First-principles data

MgCN2 (I-4m2) was studied in HSE06+BSE, where its Eb^exc of the direct-exciton ground state equals 1.563 eV and its refractive index at 589 nm including excitonic effects equals 1.744. Within HSE, monoclinic ordered Sn0.5Ge0.5O (P21) is found to have a volume per atom of 16.4 Å³ per atom. rhombohedral ThNF (R-3m) (+1.5% (0001) biaxial strain) was studied in HSE, where its lowest optical-branch frequency at the BZ center (negative for an imaginary mode) equals 98.41 cm-1. TiSnS3Se (Pm) was studied in PBEsol+DMFT, where its largest lasting magnetic moment of any d shell in the paramagnetic regime equals 0.042 Bohr magnetons, its largest instantaneous d-shell moment m_inst equals 1.416 Bohr magnetons and its mass enhancement factor equals 1.020. Within r²SCAN, monoclinic KNa2SbSeS3 (Cm) (remark: without LO-TO splitting) is found to have a top zone-centre optical mode of 379 cm-1. monoclinic ordered CuZn0.5Cd0.5VO4 (C2/m) (under biaxial strain of +4.5% in the (001) plane, other dimensions fixed) was studied in PET-OMat-S (machine-learned potential), where its strain energy per atom equals 27.95 meV atom⁻¹ and its average in-plane stress (tensile positive) equals 6.912 GPa. Within PBEsol+SOC, trigonal PtAu2 (P-3m1) is found to have a volume per atom of 16.2 Å³ per atom. hexagonal AlCu (P6/mmm) ([1-100] axis strained uniaxially by -1.2%) was studied in HSEsol, where its calculated band-gap energy equals 0.00 eV. Experimentally, unstrained AlCu (C2/m) has a band gap of 0 eV (metallic, no gap).